Computed values

## non-crystalline In-Ga oxide of metal composition In:Ga = 1:5, In atom (with a share of the trapped electrons; neighbours O at 2.17, 2.22, 2.24, 2.31 and 2.31 Å; nearest metal Ga at 2.66 Å; 3.66 Å from the defect) at interstitial H (charge -1; as a hydroxyl; nearest metals Ga at 2.4 Å, Ga at 2.6 Å, Ga at 2.7 Å, Ga at 2.7 Å and Ga at 2.8 Å)
r²SCAN results
remark: not checked against measurements; a learned potential made the glass; metals trap two of the electrons, and in HSE06 such forms are almost never as stable as charge +1; without the cell's charged background, about 0.2 eV higher per unit of positive charge; with the core hole its sign may differ
initial-state chemical shift of the In 1s binding energy from its mean in the defect-free film: 0.11 eV
defect-induced initial-state shift in the In 1s binding energy of the same atom: -0.04 eV

## pristine MgO (100) facet, C atom (bonded to 3 F and C; C-F 1.32 to 1.37 Å, C-C 1.54 Å) of intact adsorbed hexafluoroacetylacetone (enol), surface coverage 0.71 nm⁻²
HSE06 ΔSCF on r2SCAN+rVV10 geometries results
remark: its lab check passed, but had no case like this; at best metastable, as a reacted form is lower; a bond of the surface opens; less sure, as electrons probably drifted into a level that the hole pulls down
binding energy E_b of the carbon 1s level with respect to the vacuum level of the surface without adsorbates (calibrated to one measured line): 297.06 eV